Computed values

SevenNet-l3i5 (machine-learned potential) predicts that the Zn(Tl) defect in BaMg2Tl (space group #225) (1 in 8) has a ΔE_sub of 0.35 eV.
rSCAN gives the C(As) defect (site 1 of 4) in GaAl5As6 (space group #25) (1 in 12) (remark: doubtful: it includes the strain energy of another functional's geometry) a ΔE_sub of 2.56 eV.
SevenNet-0 (machine-learned potential) gives Y substituting for Sc in LiSc2Pt (space group Fm-3m) (1 in 16) a ΔE_sub of 0.32 eV.
r²SCAN gives the As(N) defect (site 1 of 6) in InGa5N6 (space group #156) (1 in 18) a ΔE_sub of 2.53 eV.